Calculated properties

HSEsol run on Mg2YPd4Al [R-3m, rhombohedral] finished: density of states N(E) averaged over approximately EF ± 0.4 eV = 0.314 states/eV per atom
DFT (LDA) run on Sc2Ge2Se5 [Cm], (010) surface, 10.9 Å film finished: electron affinity (EA) = 3.83 eV
r2SCAN+SOC run on (010) Ag5SnSe6 surface [C2/m, monoclinic], t_film = 17.3 Å finished: density of states N(E) averaged over approximately EF ± 0.2 eV = 0.496 states/eV per atom
DFT-r2SCAN run on zinc telluride (ZnTe) [C222, orthorhombic] finished: strong-absorption onset (α = 10 μm⁻¹) = 2.432 eV, power reflection coefficient at 589 nm = 36.24 %, refractive index n (λ = 589 nm) = 4.018, imaginary part of the refractive index at 589 nm = 0.158, refractive index n (λ = 193 nm) = 1.292, imaginary part of the refractive index at 193 nm = 2.366; vs lab value: ZnTe (zincblende, F-43m): refractive index 3.06 (single crystal, at 589 nm, 298 K)